Computed values

r²SCAN+rVV10 run on HfNbSe8Zr2 [C2/m, No. 12], under biaxial strain of +2% in the (100) plane, other dimensions fixed finished: average DOS within approximately ±0.4 eV of the Fermi level = 0.361 states/eV per atom, E_strain = 6.400 meV atom⁻¹, average of the two in-plane principal stresses (tension taken as positive) = 1.975 GPa
DFT-PBEsol run on InGeGaSe3 [Fmm2] finished: average DOS within approximately ±0.4 eV of the Fermi level = 0.324 states/eV per atom, maximum zone-centre vibrational frequency of the computational cell = 176.0 cm-1
r²SCAN+rVV10 run on Ta2TiRh9 [P-3m1] finished: average DOS within approximately ±0.4 eV of the Fermi level = 0.603 states/eV per atom
DFT-PBEsol run on Fe2PdPt [I-4m2] finished: average DOS within approximately ±0.4 eV of the Fermi level = 0.940 states/eV per atom, spin polarization near EF = -58.22 %, maximum zone-centre vibrational frequency of the computational cell = 233.4 cm-1, largest atomic spin magnetic moment = 2.924 μB, ΔH_mix relative to FePt (I41/amd) and FePd (I41/amd) = -10.66 meV atom⁻¹
r²SCAN+SOC run on PdPtSi2Zn [C2, No. 5] finished: average DOS within approximately ±0.4 eV of the Fermi level = 0.277 states/eV per atom, ΔH_mix relative to ZnPt2Si2 (C2/m) and ZnPd2Si2 (C2/m) = -7.042 meV atom⁻¹
DFT (LDA) run on RuAl [P4/mmm] finished: average DOS within approximately ±0.4 eV of the Fermi level = 0.736 states/eV per atom, maximum zone-centre vibrational frequency of the computational cell = 368.4 cm-1
mTASK run on Au8SeF6 [R-3] finished: average DOS within approximately ±0.4 eV of the Fermi level = 0.265 states/eV per atom
TM run on Ga2AlNAs2 [Cm] finished: average DOS within approximately ±0.4 eV of the Fermi level = 0.089 states/eV per atom
BEEF-vdW run on BiNi2PTe2 [Pm, No. 6] finished: average DOS within approximately ±0.4 eV of the Fermi level = 0.514 states/eV per atom, ΔH_mix relative to NiPTe (P3m1) and NiBiTe (P3m1) = 2.344 meV atom⁻¹
rVV10 run on ordered Hf0.75Zr0.25Se1.5Te0.5 [P2/m, No. 10] finished: average DOS within approximately ±0.4 eV of the Fermi level = 0.201 states/eV per atom, modulus of rigidity (Hill average) = 21.02 GPa, VRH-averaged elastic modulus E = 51.82 GPa, Poisson's ratio (Voigt–Reuss–Hill average) = 0.233
DFT (LDA) run on Ni5Sn [Cmmm, No. 65] finished: average DOS within approximately ±0.4 eV of the Fermi level = 1.419 states/eV per atom, spin polarization near EF = -15.02 %, largest atomic spin magnetic moment = 0.145 μB
DFT-PBEsol run on CdFrI3 [Pm-3m, No. 221] finished: average DOS within approximately ±0.4 eV of the Fermi level = 0.576 states/eV per atom, modulus of rigidity (Hill average) = 10.65 GPa, VRH-averaged elastic modulus E = 27.69 GPa, elastic tensor component C11 = 41.44 GPa, elastic tensor component C12 = 13.99 GPa, elastic tensor component C44 = 8.98 GPa
DFT (r2SCAN) run on Al4Sb3As [Pm-3m] (remark: doubtful) finished: average DOS within approximately ±0.4 eV of the Fermi level = 0.444 states/eV per atom
SOGGA run on O12Pb2Y5 [C2/m, No. 12] finished: average DOS within approximately ±0.4 eV of the Fermi level = 0.750 states/eV per atom
r²SCAN-L run on LaP2Ru2 [Fmmm, No. 69] finished: average DOS within approximately ±0.4 eV of the Fermi level = 0.516 states/eV per atom
DFT-PBEsol run on rock-salt ZrN [Fm-3m] finished: average DOS within approximately ±0.4 eV of the Fermi level = 0.324 states/eV per atom
SCAN run on N6Nb5Ta [R32, No. 155] finished: average DOS within approximately ±0.4 eV of the Fermi level = 0.124 states/eV per atom
DFT-PBEsol run on C6Nb2TaVW2 [Amm2, No. 38] finished: average DOS within approximately ±0.4 eV of the Fermi level = 0.463 states/eV per atom, modulus of rigidity (Hill average) = 215.9 GPa, VRH-averaged elastic modulus E = 536.4 GPa, maximum zone-centre vibrational frequency of the computational cell = 684.1 cm-1, Poisson's ratio (Voigt–Reuss–Hill average) = 0.242, longitudinal sound speed in the polycrystalline material = 7.458 km/s
LAK run on CrHfN3Ti [Imm2, No. 44] finished: average DOS within approximately ±0.4 eV of the Fermi level = 0.331 states/eV per atom, spin polarization near EF = -14.76 %, largest atomic spin magnetic moment = 2.806 μB
DFT (r2SCAN) run on Al8N5P3 [P3m1, No. 156], with the lattice vectors of Ga8N5P3 finished: average DOS within approximately ±0.4 eV of the Fermi level = 0.028 states/eV per atom
DFT-PBEsol run on Hf2Mn3TiV6 [Immm, No. 71] finished: average DOS within approximately ±0.4 eV of the Fermi level = 1.033 states/eV per atom, modulus of rigidity (Hill average) = 54.17 GPa, VRH-averaged elastic modulus E = 148.2 GPa, maximum zone-centre vibrational frequency of the computational cell = 294.6 cm-1, ΔH_mix relative to TiV2Mn (Immm) and HfV2Mn (Immm) = 4.036 meV atom⁻¹, Poisson's ratio (Voigt–Reuss–Hill average) = 0.368
DFT-PBEsol run on CNNb2 [Imm2, No. 44] finished: average DOS within approximately ±0.4 eV of the Fermi level = 0.492 states/eV per atom, maximum zone-centre vibrational frequency of the computational cell = 627.6 cm-1, ΔH_mix relative to NbN (P-6m2) and NbC (P-6m2) = -37.87 meV atom⁻¹
MS2 run on β-MoNi4 finished: average DOS within approximately ±0.4 eV of the Fermi level = 1.059 states/eV per atom
DFT (r2SCAN) run on CaIn4Sb2 [C2/m] finished: average DOS within approximately ±0.4 eV of the Fermi level = 0.453 states/eV per atom, maximum zone-centre vibrational frequency of the computational cell = 180.4 cm-1
hybrid DFT (HSE06) run on HMo2 [I41/amd, No. 141], with the lattice vectors of V2H finished: average DOS within approximately ±0.4 eV of the Fermi level = 0.526 states/eV per atom
r²SCAN+rVV10 run on awaruite (FeNi3) finished: average DOS within approximately ±0.4 eV of the Fermi level = 0.603 states/eV per atom, spin polarization near EF = -57.04 %, largest atomic spin magnetic moment = 3.200 μB; vs measured: ordered moment 2.97 μB (Cu3Au type, for Fe, ordered, neutron diffraction)
DFT-PBEsol run on NbNi2 [Cmcm, No. 63] finished: average DOS within approximately ±0.4 eV of the Fermi level = 0.679 states/eV per atom
r²SCAN+D3(BJ) run on HfTiNbSe6 [R3] finished: average DOS within approximately ±0.4 eV of the Fermi level = 0.460 states/eV per atom, maximum zone-centre vibrational frequency of the computational cell = 285.4 cm-1, ΔH_mix relative to Hf2NbSe6 (R-3) and Ti2NbSe6 (R-3) = 6.063 meV atom⁻¹
HSE03 run on CdHg3Se4 [Pm-3m] finished: average DOS within approximately ±0.4 eV of the Fermi level = 0.339 states/eV per atom, maximum zone-centre vibrational frequency of the computational cell = 153.2 cm-1
DFT (LDA) run on FeIn3 [P42/mnm, No. 136], with the lattice vectors of RuIn3 finished: average DOS within approximately ±0.4 eV of the Fermi level = 0.656 states/eV per atom, spin polarization near EF = -13.67 %, largest atomic spin magnetic moment = 1.791 μB
DFT-PBEsol run on P3Y2Zr [Fmmm, No. 69] (remark: doubtful: it relaxed to a cell whose proportions differ from the given one's by over 8%) finished: average DOS within approximately ±0.4 eV of the Fermi level = 0.274 states/eV per atom
r²SCAN+SOC run on HfTiTa2Ge2 [P4mm] finished: average DOS within approximately ±0.4 eV of the Fermi level = 0.471 states/eV per atom, ΔH_mix relative to HfTaGe (P4/nmm) and TiTaGe (P4/nmm) = 9.747 meV atom⁻¹